Calculated properties

Task: estimate the hybrid DFT (HSE06) result for tetragonal PtRhB₂ (space group I4̄m2) (under 3 GPa pressure).
Answer: volume 13.1 A^3/atom

Q: What does r²SCAN-L give for orthorhombic Pd₂B (space group Pnnm) (biaxially strained by -1.2% in the (100) plane)?
A: The computed energy gap is 0.00 eV.

Q: What does DFT (PBEsol) give for tetragonal K₅AuO₂S (space group P4/mmm)?
A: The volume is 27.0 A^3/atom.

Task: estimate the DFT (r2SCAN) result for orthorhombic Cu₂GeSe₃ (biaxially strained by +1% in the (001) plane) (remark: without LO-TO splitting).
Answer: top zone-centre optical mode 265 1/cm

Task: estimate the PBEsol+DMFT result for orthorhombic CuGeO3 (space group Pmma) (+1% biaxial strain in the (001) plane) (remark: not the ground state).
Answer: max. long-lived d moment (PM state) 0.864 μB and highest instantaneous on-site magnetic moment of the d electrons 0.942 μB

Task: estimate the SevenNet-0 (machine-learned potential) result for rhombohedral LiSmS₂ (space group R3̄m) (under +1.12% shear between [0001] and [112̄0]) (remark: without LO-TO splitting).
Answer: top zone-centre optical mode 269 1/cm

Q: What does PET-OMat-S (machine-learned potential) give for rhombohedral Cd₆HgTe₇ (space group R3m)?
A: The K0 is 34 GPa.

Task: estimate the PET-MAD-S 1.6 (machine-learned potential) result for monoclinic Lu₂S₃ (space group P2₁/m).
Answer: formation energy from the elements -2.31 eV/atom